DFT results

* Ca2MgCdN2I2 (space group Cmm2, #35), neutral antisite Mg on the Ca sublattice, 32 atoms/cell: HSE06@PBE calculated width of the largest electronic gap close to EF 1.667 eV, calculated highest occupied to lowest unoccupied eigenvalue gap 1.667 eV